Nb3B4 (Immm, no. 71) was studied in HSE03, where its N(E) within ~0.2 eV of E_F equals 0.262 states/eV per atom.

Within r2SCAN meta-GGA, Ga2B2N3Sb (R3m) is found to have a minimum optical phonon frequency ω_min at the Γ point (imaginary modes negative) of -148.6 cm⁻¹.

Ba2Sc2O5 (C2/m, no. 12) was studied in r²SCAN+D3(BJ), where its calculated direct band gap equals 4.337 eV.

Cr3Ge (Pm-3n, no. 223) (under biaxial strain of -4.5% in the (111) plane, other dimensions fixed) was studied in GGA-PBEsol, where its N(E) within ~0.2 eV of E_F equals 0.662 states/eV per atom, its strain-induced change in total energy equals 98.60 meV atom⁻¹ and its average in-plane stress (tensile positive) equals -33.85 GPa.

NaCaLuH6 (P-6, no. 174) (at p = 10 GPa) was studied in GGA-PBEsol, where its volume equals 9.1 Å³ per atom.

Within r2SCAN meta-GGA, LiMoOsGa (F-43m, no. 216) is found to have a mass density of 10.97 g cm⁻³, a mean distance to the closest neighbouring atom of 2.613 Å, an a of 6.034 Å and a mean bond length between the Ga site and its 8 nearest neighbours of 2.613 Å.

Within r²SCANh, Ba2Nb2O7 (C2/m, no. 12) (at p = 4 GPa) is found to have a calculated direct band gap of 5.231 eV.

Within HSE06 hybrid DFT, TiAgF6 (P-1) (+1% biaxial strain in the (001) plane) (remark: without LO-TO splitting) is found to have an ω_max(Γ) of 658 cm⁻¹.